Calculated properties

compound, space group, case, theory, remark, result
YTaO4 (yttrium orthotantalate), "P2_1, no. 4", "(100) face, 5.1 Å film", HSE06@PBE, -, ionization energy 7.92 eV
NbMoCo4, "F-43m, no. 216", -, r2SCAN, -, "near-Fermi-level density of states (DOS, window half-width ≈ 0.4 eV) 1.604 states/eV per atom"
delafossite CuRhO2, R-3m, "neutral Cu-on-Rh antisite, 28-atom cell, from the pure elements", SevenNet-0+D3(BJ) (machine-learned potential), -, formation enthalpy 0.01 eV
AgCu2Cl3, "I-4m2, no. 119", -, HSE06, -, computed minimum direct band gap 2.074 eV
LiAsSe2, "C2/m, no. 12", -, r2SCAN, doubtful: it includes the strain energy of another functional's geometry, ΔHf -0.61 eV atom⁻¹
rutile vanadium(IV) oxide(100) surface, -, 4.5 Å film, PBEsol, -, "near-Fermi-level density of states (DOS, window half-width ≈ 0.2 eV) 0.391 states/eV per atom; near-EF spin polarization 96.96 %; highest spin magnetic moment among all atomic sites 1.020 μB"
RbTlTe, "Pnma, no. 62", -, PBEsol, -, computed largest gap near EF 1.140 eV; computed energy separation between the highest filled and lowest empty states 1.140 eV
ordered ZnSe0.5Te0.5(11-20) surface, "R3m, no. 160", 6.3 Å film, HSE06@PBE, -, conduction band minimum below the vacuum level 3.48 eV